First-principles data

crystal & space group & case & method & remark & result \\
\hline
Hf3C2N & P-3m1 & - & r²SCAN & - & density of states within about 0.2 eV of the Fermi level 0.148 states/eV per atom; Drude plasma energy (mean over directions) 5.472 eV; Drude plasma energy (in the basal plane) 5.985 eV; Drude plasma energy (along c) 4.266 eV; resistivity times mean free path, ρλ (mean over directions) 16.16 10⁻¹⁶ Ω m²; resistivity times mean free path, ρλ (in the basal plane) 13.53 10⁻¹⁶ Ω m² \\
Ba3Sr & Cmmm & - & r2SCAN+SOC & - & density of states within about 0.2 eV of the Fermi level 1.238 states/eV per atom \\
InAl2NAs2 & Cm & on the lattice of InAl2NSb2 & HSE & - & density of states within about 0.2 eV of the Fermi level 0.238 states/eV per atom \\
ScPtAl & P-62m & - & DFT-LDA & - & density of states within about 0.2 eV of the Fermi level 0.717 states/eV per atom \\
Zr4SnC2As & P-6m2 & - & r2SCAN+SOC & doubtful: the average over energy may be far from the value at the Fermi level itself, and can even change the other way & density of states within about 0.2 eV of the Fermi level 0.285 states/eV per atom \\
Ba2CuZn & R3m & - & rev-vdW-DF2 & - & density of states within about 0.2 eV of the Fermi level 0.862 states/eV per atom; mean Fermi velocity 3.817 10⁵ m/s \\
Ni5Si & Cmmm & - & GGA-PBEsol & - & density of states within about 0.2 eV of the Fermi level 1.248 states/eV per atom; spin polarisation near the Fermi level -9.15 %; shear modulus (Hill average) 92.44 GPa; Young's modulus (Hill average) 245.4 GPa; largest spin moment on one atom 0.061 μB; Poisson's ratio (Hill average) 0.327 \\
Sn2GeSi5 & P3m1 & (0001) in-plane biaxial strain of -0.8% & GGA-PBEsol & doubtful: the average over energy may be far from the value at the Fermi level itself, and can even change the other way & density of states within about 0.2 eV of the Fermi level 0.109 states/eV per atom \\